Compound	observed	Theory	Theoretical band gap [eV]
low cristobalite (silica)	SiO2 (amorphous, fused silica): band gap 8.9 eV	HSE06@PBE	7.26